According to r2SCAN+rVV10, Si2 Ta3 (space group #127) has a ΔEf of -0.6 eV per atom.